Simulation summary

Fm-3m NdTe(100) on I-42d CuInTe2(001) by r2SCAN+rVV10 (remark: this method failed a lab check: work of separation) -> work of separation 1.01 J m⁻²
FeCo (110) [Pm-3m] on top of vanadium aluminum carbide (0001) [P63/mmc] by r2SCAN+rVV10 -> work of separation 5.26 J m⁻², shortest film–substrate distance 2.41 Å, V_CPD 0.0939 eV
V2MnSi6 (space group C222) by DFT-r2SCAN -> theoretical density 4.96 g/cm3, decomposition energy ΔEd (compound minus competing phases) 22 meV atom⁻¹, cohesive energy of the solid 4.88 eV atom⁻¹, total density of states (TDOS) at EF 0.24 per eV per atom
AgCdAlTe3 (space group #8) by DFT-r2SCAN -> net magnetic moment μ 0.00 μB/atom
tantalum (110) [Im-3m] on top of PrCuS2 (001) [P21/c] by r2SCAN+rVV10 -> shortest film–substrate distance 2.44 Å, dipole potential step across the interface 0.415 eV
tin (110) [I41/amd] on top of Cu2MgSiS4 (010) [Pmn21] by r2SCAN+rVV10 (remark: this method failed a lab check: work of separation) -> work of separation 0.460 J m⁻²
praseodymium oxyselenide (0001) [P-3m1] on top of indium phosphide (111)B [F-43m] by r2SCAN+rVV10 -> work of separation 0.959 J m⁻², shortest film–substrate distance 2.02 Å, dipole potential step across the interface -0.237 eV
lead(II) oxide/molybdenum diselenide vdW heterojunction by HSE06 with r2SCAN's spin-orbit shift -> computed energy gap of MoSe2 1.79 eV, computed energy gap of PbO 3.56 eV
Cu3Au (111) bonded to lanthanum aluminate (10−10) by r2SCAN+rVV10 -> vertical distance across the interface 1.92 Å
MgPd (110) [Pm-3m] on top of cadmium telluride (110) [F-43m] by r2SCAN+rVV10 -> shortest film–substrate distance 2.69 Å, dipole potential step across the interface -0.374 eV
P-4m2 InGaSb2(001) [zincblende (100)] on Fm-3m MgO(100) by r2SCAN+rVV10 -> work of separation 0.428 J m⁻², shortest film–substrate distance 1.98 Å, dipole potential step across the interface 1.11 eV
technetium (0001) [P63/mmc]/lanthanum aluminate (0001) [R-3c] by r2SCAN+rVV10 with HSE06 band edges (remark: this method failed a lab check: a barrier's change between two metals on one substrate) -> n-SBH 1.46 eV, p-SBH 3.78 eV